Calculated properties

At the PET-OMat-S (machine-learned potential) level, KNa$_4$I$_5$ (Immm, No. 71) (remark: without LO-TO splitting) shows a top zone-centre optical mode of 145 cm-1.

According to HSE06, MgHf4N5 (Immm) (on the lattice of MgTi4N5) has a theoretical energy band gap of 0.00 eV.